Simulation summary

At the GGA-PBEsol level, the 180° DW parallel to (10-10) in R3c LiNbO3 (X-oriented 180° domain wall, biaxially strained by -2% transverse to the polar axis) shows a δDW (2ξ of tanh profile) of 1.9 Å.

According to LDA, P42/nmc-phase HfO2 whose cation sites are 18.8% Ga and whose O sites are 4.69% vacant, the vacancies compensating the dopant (zero stress, one Hf26Ga6O61 special quasirandom structure (SQS)) (remark: the same calculation in r2SCAN+rVV10 missed its lab check; the tetragonal cell is distorted, and is tetragonal only on average) has a direction-averaged clamped-strain static permittivity of 23.1, a lowest eigenvalue of the clamped static dielectric tensor of 18.6, an ε2^S (static, ε1^S ≤ ε2^S ≤ ε3^S, principal values) of 23.6 and a greatest principal value of the static relative permittivity tensor at zero strain change of 27.1.

According to GGA-PBEsol, Li2RhGa in F-43m (r2SCAN structure) has an average Fermi velocity of 8.23 ×10⁵ m/s.

According to r²SCAN, glide on (0001) with slip vector 1/3[1-100] in hexagonal gallium nitride (GaN) in P6_3mc (glide set, electron-doped to 2×10²⁰ e⁻/cm³) (remark: not checked against measurements) has an unstable stacking fault energy γ_usf with relaxation only normal to the slip plane of 1905 mJ/m², a normalised shear displacement at the peak of the γ-line, out-of-plane relaxation only of 0.5, a maximum restoring stress, relaxation along the plane normal only of 33.24 GPa and a generalised stacking fault energy at complete slip, with relaxation restricted to the normal direction of 49.2 mJ/m².

According to HSE, Mn incorporated on the Si sublattice in 4H-silicon carbide in P6_3mc (4H polytype, charge +1, spin 1, on the hexagonal site of Si, about C3v symmetry, nucleus: Si with 4 C at 1.87 to 1.90 Å, 3.11 Å from the atom with the most spin, mean of 3 alike) (remark: may be spin-contaminated) has a N↑ − N↓ in the atom's Voronoi cell of 0.007 electrons, a local s-channel spin population (PAW-sphere projection) of 0.002 electrons, a l = 1 component of the spin population in the atom's PAW sphere of 0.006 electrons and an atomic d spin population ρd (PAW sphere) of -0.002 electrons.

At the HSE level, a substitutional nitrogen impurity (N_O) in amorphous In-Ga-Zn-O of composition In:Ga:Zn = 3:1:1 (O site originally coordinated by two Zn at 2.00 and 2.06 Å and two In at 2.12 and 2.21 Å) (remark: a learned potential made the glass; not checked against measurements, and a related check on crystals missed; the RPA puts such levels lower in energy; one site in one model) shows a charge-state transition level (+1/-1) under the CBM of 0.56 eV.

According to HSE06 ΔSCF on r2SCAN geometries, an In atom (with a share of the trapped electrons; neighbours O at 2.13, 2.15, 2.19 and 2.35 Å; nearest metal In at 3.10 Å; 1.92 Å from the defect) at an O vacancy (charge 0; the missing O was bonded to 2 In and 2 Zn; nearest metals In at 1.6 Å, In at 1.9 Å, Zn at 2.4 Å, Zn at 3.1 Å and Ga at 3.6 Å) in InGaZnO4 (amorphous, low density, 5.53 g/cm³) (remark: not checked against measurements; a learned potential made the glass) has an indium 3d core-level binding energy minus its mean value in the film without defects of -0.22 eV.

According to r2SCAN-D4//ωB97X-D3(BJ), the gas-phase dissociative electron attachment e⁻ + GeMe(NH2)3 → Ge(NH2)3⁻ + CH3 (remark: not checked against measurements) has a 0 K thermochemical threshold energy of 1.62 eV.

At the r2SCAN ΔSCF level, Sb incorporated on the Si sublattice in β-silicon nitride (charge +1, atom: N with 2 Si at 1.73 to 1.74 Å and 1 Sb at 1.93 Å, 1.9 Å from the defect) (remark: such values missed their lab check) shows a N 1s core-level shift relative to the same site in the perfect crystal of 0.91 eV, a N 1s binding energy minus its site-averaged value in the defect-free lattice of 1.01 eV, a N 1s initial-state CLS vs. the equivalent site in defect-free bulk of 1.24 eV and a core-hole screening component of the nitrogen 1s XPS chemical shift vs. the same crystallographic site in the defect-free crystal of -0.33 eV.

According to optB88-vdW//rev-vdW-DF2, cyclo[C(CH2)CHCHCHCH] adsorbed on Al/Sc-terminated Al3Sc(111) precovered with 12.1 N per nm² (slab area 1.16 × 10⁻¹⁴ cm² per cell) (remark: the same calculation in rev-vdW-DF2 missed its lab check on clean surfaces; the surface itself rearranges; the layer rearranges into a lower form than its reference; the layer has a lower arrangement that the search missed; may include a further rebuilding of the surface) has an E_ads (negative if bound) of -3.47 eV and a coverage-induced change in adsorption energy from the clean surface (positive if weaker) of -1.02 eV.

According to r2SCAN on r2SCAN+rVV10 geometries, a C atom (in CH3; bonded to 3 H, and to 3 Mo of the surface) of the adsorbed product of the step AlMe3 → AlMe2* + Me* on bare (110)-oriented molybdenum surface (θ = 0.89 nm⁻²) (remark: the product may have lower forms) has a Bader atomic charge q(C) in the electronic ground state of -0.62 e, a final-state Bader charge of C, including the core-hole charge of -1.28 e and a ΔN_Bader of the adsorbate (core-hole state minus ground state, overestimates charge transfer) of 0.62.

At the r2SCAN with HSE06 band edges level, Ta incorporated on the Sr sublattice in cubic strontium titanate (remark: a further charge may be stable) shows a highest thermodynamically stable charge state of 3 e and a minimum stable charge state of 0.00 e.

At the HSE06-D3(BJ)//r2SCAN+rVV10 level, the reaction Ge (second layer) + Si (top layer) → Ge (top layer) + Si (second layer) (direct exchange between the top two layers; the two bonded atoms swap places directly, with no adatom or vacancy to help) on H-passivated Si(001)-(2×1) with −3.0% biaxial in-plane strain (slab model with a 2.22 nm² lateral cell) (remark: not checked against measurements) shows a ΔrE of 0.08 eV.

According to DD-r2SCAN, a substitutional Co impurity in diamond-cubic germanium (total magnetization (μB): 2 for q = -1, 3 for q = -2) (remark: depends on the cell's size; this level is far from its measurements; such values missed their lab check) has a vertical PL energy, conduction band electron captured by the defect at q = -1 of 0.34 eV, a vertical excitation energy from the defect level to the CBM, initial charge state -2 of 0.39 eV, a vertical PL energy, valence band hole captured by the defect at q = -2 of 0.31 eV and a vertical photoionisation energy for hole release from charge state -1 of 0.37 eV.

At the scalar-relativistic MP2 level, an isolated pair of neutral Ne atoms (lowest electronic state found, spin-unrestricted) (remark: unlike r2SCAN's) shows a net unpaired electron count at an internuclear distance of 0.4 Å of 0.00 and a net unpaired electron count at an internuclear distance of 1 Å of 0.00.

At the RPBE//r2SCAN+rVV10 level, the reaction In* + 3 F* + 3 HCl(g) → In vacancy + InCl3(g) + 3 HF(g) at a top In atom (originally bonded to 3 O and 3 F) on fluorine-terminated bixbyite-type In2O3(111) with a F surface density of 3.4 nm⁻² (periodic surface cell, 1.78 nm² in area) (remark: r2SCAN+rVV10 missed its lab check on which materials etch) shows a net reaction energy per atom removed of 2.20 eV.

According to HSE, a H–P defect pair (H_i–P_Si) in α-quartz silica in P3_221 (charge -1, spin 1/2, about C1 symmetry, nucleus: P with 1 H at 1.44 Å and 4 O at 1.67 to 1.77 Å, part of the defect and with the most spin) (remark: this charge is never the stable one) has a N↑ − N↓ in the atom's Voronoi cell of 0.511 electrons, a local s-channel spin population (PAW-sphere projection) of 0.115 electrons, a l = 1 component of the spin population in the atom's PAW sphere of 0.183 electrons and an atomic d spin population ρd (PAW sphere) of 0.052 electrons.

At the r2SCAN+rVV10 level, the reaction Si-F + HF → Si-F + HF of one molecule with one Si-F bond in fluorosilicate glass (SiOF) with 7 atomic percent fluorine (model composition Si36F8O68) (at one Si–F bond of length 1.59 Å chosen for an energetically low product, with nearest neighbours 1 F and 3 O for the attacked atom and 1 Si for the leaving atom) (remark: barely checked against measurements; the glass is a bond-switching model; probably about 0.2 eV too low, to judge by coupled cluster on molecules) shows a relative TS energy ΔETS (w.r.t. the gas-phase reactant and guest-free glass) of 1.14 eV and a reaction barrier measured from the molecule's most stable state beside the bond of 1.62 eV.

According to r²SCAN, Te-doped antipolar orthorhombic Pbca HfO2 with 6.25% of the cation sites occupied by Te (zero stress, one Hf30Te2O64 special quasirandom structure (SQS)) (remark: not checked against measurements) has a shortest cell edge in the pseudocubic setting of 5.027 Å, an intermediate pseudocubic lattice parameter of 5.084 Å and a largest of the three pseudocubic cell lengths of 5.246 Å.

At the GGA-PBEsol level, Ca5Ge3 in I4/mcm (r2SCAN structure) (remark: the structure isn't fully relaxed) shows a ρ₀λ product along a (constant mean free path approximation) of 109 ×10⁻¹⁶ Ω m², a product of bulk resistivity and electron mean free path for current along c, with constant mean free path of 105 ×10⁻¹⁶ Ω m² and a resistivity-mean free path product ρλ in the constant-λ approximation (from the orientationally averaged conductivity) of 108 ×10⁻¹⁶ Ω m².

According to LAK on r2SCAN geometries, an O atom (bonded to 2 In and 1 Ga at 1.84 to 2.15 Å) in amorphous In-Ga-Zn oxide (In:Ga:Zn = 2:1:1) (defect-free, quenched sample 3) (remark: such values missed their lab check; a learned potential made the glass) has a C_Q (e²qQ/h) of ¹⁷O of 5.25 MHz.

According to r²SCAN, an O atom (neighbours Ga at 2.02 Å (which has 5 O), In at 2.07 Å (5 O), In at 2.11 Å (5 O), Ga at 2.20 Å (5 O); 2.73 Å from the defect) at an O vacancy (charge 0; the missing O was bonded to 2 In and 2 Ga; nearest metals Ga at 1.5 Å, In at 1.9 Å, In at 2.3 Å, Ga at 2.5 Å and Ga at 3.4 Å) in a-InGaO (In:Ga = 1:2) (remark: such values missed their lab check; a learned potential made the glass) has a C_Q (e²qQ/h) of ¹⁷O of 2.71 MHz and an EFG asymmetry parameter η of 0.49.

According to rev-vdW-DF2, W_3 cluster on the clean m-HfO2(-111) surface (most favorable adsorption geometry found, cluster unreacted with the surface) (remark: the same calculation in r2SCAN+rVV10 missed its lab check; rests on an intact structure that is metastable against reacting with the surface; the flat form isn't level) has an energy gain per atom on clustering of isolated adatoms (positive if clustering is favorable) of 2.53 eV, an E_detach (one atom to an isolated adatom) of 3.83 eV, a formation energy per metal atom (reference: bulk metal) of 3.57 eV and an average binding energy per atom of the supported cluster, free-atom reference (positive = bound) of 5.16 eV.

At the r²SCAN level, rhombohedral InGaZnO4 (R3m) with Sn substituting for 11.1% of the Ga (1.4×10²¹ dopants per cm³) (crystal with separate Ga and Zn layers, periodically repeated neutral dopants, lattice parameters fixed at the undoped r2SCAN values) (remark: not checked against measurements) shows an average linear lattice expansion if the cell were free to relax of 0.553 %, a relative c-axis expansion expected on cell optimization of 0.380 %, a lattice strain ε⊥c for an unconstrained cell of 0.639 %, a ratio of linear lattice strain to dopant concentration, ε/N of 4.06 Å³ and a theoretical strain-only band gap change ΔEg on doping of -0.060 eV.

According to TASK, Zn on Hf's site near the interface of amorphous HfO2 on amorphous In3GaZn2O8 (5.8 Å into the amorphous HfO2 from interface 2, at a site bonded to 6 O) (remark: one site in one model; shallow levels aren't counted) has an equilibrium charge state for EF = E_VBM of a-In3GaZn2O8 of 0.00 e and an equilibrium defect charge in the n-type limit, EF = EC of amorphous In3GaZn2O8 of -2 e.

At the HSE level, interstitial Zr in diamond cubic Si in Fd-3m (charge +1, spin 3/2, about Td symmetry, nucleus: Si with 4 Si at 2.35 to 2.36 Å, 8.06 Å from the atom with the most spin, mean of 24 alike) shows a N↑ − N↓ in the atom's Voronoi cell of 0.004 electrons, a local s-channel spin population (PAW-sphere projection) of 0.001 electrons and a l = 1 component of the spin population in the atom's PAW sphere of 0.001 electrons.

According to r2SCAN+rVV10, a surface Ru atom (bonded to 9 Ru, and to N of the adsorbate; 1.2 Å below the adsorbate-free surface's top heavy atom) beside intact adsorbed N2H4 on Ru(0001)-(2×2) with 0.25 ML of O in hcp sites (θ = 0.99 nm⁻²) has a length of the shortest ruthenium–ruthenium bond of 2.59 Å, a longest Ru–Ru bond length of 2.72 Å and a d(Ru–N_ads) of 2.18 Å.

According to HSE06 ΔSCF on r2SCAN geometries, an In atom (neighbours O at 2.04, 2.06, 2.06 and 2.06 Å; nearest metal Zn at 3.08 Å; 2.31 Å from the defect) at an O vacancy (charge +2; the missing O was bonded to 2 In and 2 Zn; nearest metals In at 2.2 Å, Zn at 2.2 Å, Zn at 2.2 Å, In at 2.3 Å and Zn at 3.6 Å) in amorphous In-Ga-Zn oxide (In:Ga:Zn = 5:1:6) (remark: not checked against measurements; a learned potential made the glass; includes a lasting rearrangement of the glass; without the cell's charged background, about 0.2 eV higher per unit of positive charge) has an indium 3d core-level binding energy minus its mean value in the film without defects of 0.07 eV.

According to ωB97M-V//ωB97X-D3(BJ), the gas-phase ion-pair formation e⁻ + InMe2(hfac) → InMe2⁺ + hfac⁻ + e⁻ (hfac: hexafluoroacetylacetonato) (remark: not checked against measurements) has a 0 K thermochemical threshold energy of 6.26 eV.

At the ωB97M-V//ωB97X-D3(BJ) level, the gas-phase dissociation SiMe2(nBu)⁺ → SiMe(nBu) + CH3⁺ (remark: not checked against measurements) shows a ΔE_diss(0 K) of 6.74 eV.

According to r2SCAN+rVV10, SiMe3F adsorbed on bare TiN(100) (associative (non-dissociative) adsorption at 0.86 nm⁻²) has a shortest bond from adsorbate F to surface Ti of 2.28 Å and a largest Si-F bond length change, adsorbed minus free molecule of 0.028 Å.

According to r²SCAN, Zn-Si co-doped wurtzite AlN with 16.7% Zn and 16.7% Si on the cation sites ((0001) film, εxx = εyy = +1%, single SQS cell (Al32Zn8Si8N48), single ferroelectric domain) (remark: not checked against measurements) has an elastic stiffness coefficient c11 (Voigt notation) of 365 GPa, an elastic stiffness coefficient c12 (Voigt notation) of 119 GPa, an elastic stiffness coefficient c13 (Voigt notation) of 102 GPa, an elastic stiffness coefficient c33 (Voigt notation) of 362 GPa and an elastic stiffness coefficient c44 (Voigt notation) of 114 GPa.